- clean (0001) surface of ruthenium in comparison with amorphous SiO2 bearing 4.1 OH per square nanometer, initial uptake of RuO4 after the inhibitor hexafluoroacetylacetone (enol) (100 Pa; a full layer wherever it stays), precursor at 10 Pa: transition-state theory on rev-vdW-DF2//r²SCAN+rVV10 (no better than guessing on published processes) (remark: this method missed its lab check on sticking probabilities; first steps on ideal surfaces, not a film's selectivity; one patch of a glass that a learned potential made; the limits are for a further step that takes 1 s or no time; the slab has a lower form; this approach missed its lab check on selectivity; uptake on Ru(0001) is rough) lower bound on the base-10 logarithm of the uptake rate on Ru(0001) relative to SiO2 at 150 °C 2.7, lower bound on the base-10 logarithm of the uptake rate on Ru(0001) relative to SiO2 at 250 °C 2.4, lower bound on the base-10 logarithm of the uptake rate on Ru(0001) relative to SiO2 at 350 °C 2.1, log10(uptake rate on Ru(0001) / uptake rate on SiO2) at 150 °C, upper limit 15.2, log10(uptake rate on Ru(0001) / uptake rate on SiO2) at 250 °C, upper limit 14.8, log10(uptake rate on Ru(0001) / uptake rate on SiO2) at 350 °C, upper limit 14.4